First-principles data

[r2SCAN meta-GGA] underdense amorphous InGaZnO₄ of density 4.75 g/cm³, O atom (bonded to 2 In and 1 Zn; 3.59 Å from the defect) at an O vacancy holding one H (charge -1; as H on metal; the missing O was bonded to 1 In, 1 Ga and 1 Zn; nearest metals Zn at 1.6 Å, Ga at 2.0 Å, In at 2.5 Å, Ga at 3.2 Å and Zn at 3.7 Å) (remark: not checked against measurements; a learned potential made the glass; metals trap two of the electrons, and in HSE06 such forms are almost never as stable as charge +1; without the cell's charged background, about 0.2 eV higher per unit of positive charge; with the core hole its sign may differ): initial-state O 1s core-level binding energy shift relative to the O average in the defect-free film = -0.55 eV, ΔE_B(O 1s, initial state) with respect to the same site in the defect-free cell = -0.13 eV